GGA-PBEsol predicts that Ba<sub>2</sub>SrSi<sub>6</sub> (P-3m1, no. 164) has a ΔE<sub>f</sub> of -0.42 eV per atom.